transition-state theory on rev-vdW-DF2//r2SCAN+rVV10 run on amorphous SiO₂ with 4.1 OH/nm², reaction O-[C8H11O2Si]* + MoCl5 → O-MoCl4* + [C8H11O2Si]Cl at a full inhibitor layer of trimethoxy(phenyl)silane (bound by SiPh(OMe)3 + H* → SiC8H11O2* + CH4O; 2.1 per nm²), less one molecule per cell,, 1.45 nm² cell, gas at 10 Pa (remark: not checked against measurements; one patch of a glass that a learned potential made; the reference layer relaxed to a lower form; the slab has a lower form; with estimated vibrations) finished: common logarithm of the net per-site reaction rate in s⁻¹ at 250 °C, competition from other reactions ignored = -14.1, common logarithm of the net per-site reaction rate in s⁻¹ at 400 °C, competition from other reactions ignored = -11.1, common logarithm of the net per-site reaction rate in s⁻¹ at 550 °C, competition from other reactions ignored = -9.2
r2SCAN ΔSCF run on underdense amorphous InGaZnO₄ of density 5.24 g/cm³, O atom (neighbours Ga at 1.84 Å (which has 4 O), Ga at 1.84 Å (4 O), Zn at 2.02 Å (4 O)), defect-free, quenched sample 7 (remark: not checked against measurements; a learned potential made the glass) finished: XPS chemical shift ΔEb of the O 1s level relative to its mean in the defect-free film = 0.44 eV